r²SCAN gives Ag1 Au5 Pt2 [I4/mmm] (-3% [110] uniaxial strain) (remark: without LO-TO splitting) a top optical phonon of 170 cm-1.
HSE gives Cu2CoI4 [I-42m] a volume of 32 Å³/atom.
HSE gives Co2 In2 Sr1 [I4/mmm] a volume of 21 Å³/atom.
PET-OMat-S (machine-learned potential) gives barium aluminum tantalate (Ba2AlTaO6) [Fm-3m] (under 15 GPa pressure) a volume of 12 Å³/atom.
TPSSh gives La2SeO5 [Aem2] (at 2 GPa) a theoretical smallest direct gap of 4.444 eV.
PET-MAD-S 1.6+D3(BJ) (machine-learned potential) predicts that Li2MgCdP2 [P-4m2] has an energy of formation of -0.8 eV/atom.
HISS+SOC predicts that Ba2 Ge3 Si1 [P-6m2] has a volume of 27 Å³/atom.
r²SCAN gives Al2 Co2 Ti1 [I4/mmm] (under 4 GPa pressure) a density of states within about 0.2 eV of the Fermi level of 0.746 states/eV per atom, a spin polarisation near the Fermi level of -36.60 % and a largest spin moment on one atom of 1.709 μB.